{"compound": "La2PdPtSn4", "space_group": "Amm2", "method": "DFT-r2SCAN", "computed band gap [eV]": 0.0}